GaN (112̄0) [P6₃mc]/Sb₂S₃ (100) [Pnma] interface / r2SCAN+rVV10 with HSE06 band edges / valence offset (film less substrate) -0.994 eV / conduction offset (film less substrate) 0.421 eV
TiAl (101) [P4/mmm] on Ag₂SiS₃ (001) [P2₁/c] / r2SCAN+rVV10 (remark: this method failed a lab check: work of separation) / work of separation 1.49 J/m²
C (0001) [P6₃/mmc] on SrCl₂ (111) [Fm3̄m] / r2SCAN+rVV10 / shortest distance across 3.64 Å / interface dipole 0.0263 eV
TlAgTe (100) [Pnma]/CdAs₂ (100) [I4₁22] interface / r2SCAN+rVV10 with HSE06 band edges / valence offset (film less substrate) -0.0218 eV / conduction offset (film less substrate) -0.0518 eV
bilayer with BiOI on top of MoS₂ / r2SCAN+rVV10 with HSE06 band edges / electron barrier from the lower sheet into the upper -0.611 eV
I4/mcm KN3(001) on Pn-3m Cu2O(110) / r2SCAN+rVV10 / work of separation 0.448 J/m² / shortest distance across 1.86 Å / interface dipole -1.16 eV
Pm-3m BaMoO3(110) on Pnma LaInO3(100) / r2SCAN+rVV10 / shortest distance across 2.01 Å / interface dipole 0.141 eV
Ca on GaAs(110) / r2SCAN with HSE06 band edges (remark: this method failed a lab check: a barrier's change between two contacts on one III–V crystal; this method failed a lab check: a barrier's change between two nitrides or other such compounds on Si or Ge) / electron barrier 0.548 eV / hole barrier 0.677 eV; vs expt.: Ca on GaAs: Schottky barrier for electrons = 0.56 eV (300 K, n-type, highest reported value)
MgTa₂O₆ (100) [P4₂/mnm]/SnO₂ (100) [P4₂/mnm] interface / r2SCAN+rVV10 with HSE06 band edges / valence offset (film less substrate) 0.0347 eV / conduction offset (film less substrate) 1.63 eV
W₂C (010) [Pbcn] on IrO₂ (100) [P4₂/mnm] / r2SCAN+rVV10 / work of separation 4.84 J/m² / shortest distance across 1.96 Å / contact potential -1.36 eV
LaCu₂ (101̄0) [P6/mmm] on BPO₄ (100) [I4̄] / r2SCAN+rVV10 / shortest distance across 1.97 Å / interface dipole -2.30 eV
VB (001) [Cmcm] on MoS₂ (0001) [P6₃/mmc] / r2SCAN+rVV10 / shortest distance across 2.37 Å / interface dipole -0.676 eV
Na₂O (111) [Fm3̄m] on BAs (111)B [F4̄3m], lattice match 2 / r2SCAN+rVV10 / work of separation 1.70 J/m² / shortest distance across 1.30 Å / interface dipole -4.76 eV
bilayer with Sb₂Te₂Se on top of InSe / HSE06 with r2SCAN's spin-orbit shift / calculated lower sheet's gap 2.39 eV / calculated upper sheet's gap 0.762 eV
In0.5Ga0.5P/In0.375Al0.625As0.6875P0.3125 on GaAs(001) / HSE06 + SOC / electron barrier from the first layer into the second 0.0271 eV / hole barrier from the first layer into the second -0.117 eV / calculated first layer's gap 1.94 eV / calculated second layer's gap 1.85 eV
Pm-3m HfRu(111) on Pnma InSbS3(001) / r2SCAN+rVV10 / shortest distance across 2.35 Å / interface dipole -0.338 eV
Na (100) [Im3̄m] on CuCrO₂ (11̄02) [R3̄m] / r2SCAN+rVV10 / shortest distance across 2.30 Å / interface dipole -1.25 eV
Ta₂GaC (0001) [P6₃/mmc] on BN (110) [F4̄3m] / r2SCAN+rVV10 / shortest distance across 2.10 Å / interface dipole -0.177 eV
P-3m1 TiSe2(0001) on Fm-3m Ni(110) / r2SCAN+rVV10 / work of separation 1.69 J/m² / shortest distance across 2.28 Å / contact potential 1.14 eV
In₀.₅₆₂₅Al₀.₄₃₇₅As₀.₅P₀.₅/InₓGa₁₋ₓP (x = 0.9375) heterojunction, (110) orientation, at the in-plane lattice constant of InP / HSE06 + SOC / electron barrier from the first layer into the second -0.304 eV / hole barrier from the first layer into the second 0.101 eV / calculated first layer's gap 1.55 eV / calculated second layer's gap 1.35 eV
MoO₃ (100) [Pnma]/Rb₂S (110) [Fm3̄m] interface / r2SCAN+rVV10 with HSE06 band edges / valence offset (film less substrate) -2.47 eV / conduction offset (film less substrate) -2.23 eV
K₂HgO₂ (001) [I4/mmm] on Ge (110) [Fd3̄m], lattice match 2 / r2SCAN+rVV10 / work of separation 0.237 J/m² / shortest distance across 3.34 Å / interface dipole -1.72 eV
I4/mmm Ca4Sb2O(001) on P63mc ZnO(10-10) / r2SCAN+rVV10 / work of separation 1.18 J/m² / shortest distance across 2.22 Å / interface dipole -0.444 eV
PdGe deposited on AlGaAs₂ (110) / r2SCAN with HSE06 band edges (remark: this method failed a lab check: a barrier's change between two contacts on one III–V crystal; this method failed a lab check: a barrier's change between two nitrides or other such compounds on Si or Ge) / electron barrier 0.933 eV / hole barrier 0.806 eV
TiN (100) [Fm3̄m] on ErNiSb (110) [F4̄3m] / r2SCAN+rVV10 / shortest distance across 1.87 Å / interface dipole -0.971 eV
a-HfSiO₄ with an Ir₃Ru metal gate / r²SCAN (remark: a learned potential made the glass) / work function of the parted electrode 4.91 eV / unrelaxed work of separation 0.977 J/m²
Cu₃TaS₄ (100) [P4̄3m]/K₃OI (100) [Pm3̄m] interface / r2SCAN+rVV10 with HSE06 band edges / valence offset (film less substrate) -1.34 eV / conduction offset (film less substrate) -0.849 eV
KMgF₃ (100) [Pm3̄m] on BN (100) [F4̄3m] / r2SCAN+rVV10 / work of separation 1.22 J/m² / shortest distance across 1.42 Å / interface dipole -1.79 eV
P-4m2 Ga2AsP(112) [zincblende (110)] on Pca21 Bi2MoO6(100) / r2SCAN+rVV10 with HSE06 band edges / valence offset (film less substrate) 2.59 eV / conduction offset (film less substrate) 1.31 eV
TiAl (101) [P4/mmm] on Ag (111) [Fm3̄m] / r2SCAN+rVV10 / work of separation 2.82 J/m² / shortest distance across 2.77 Å / contact potential -0.0486 eV
Au (111) [Fm3̄m] on RbO (011) [Immm] / r2SCAN+rVV10 / shortest distance across 3.46 Å / interface dipole 3.51 eV
Y₂C (0001) [R3̄m] on Ag₂MoO₄ (111) [Fd3̄m] / r2SCAN+rVV10 / shortest distance across 2.18 Å / interface dipole -1.07 eV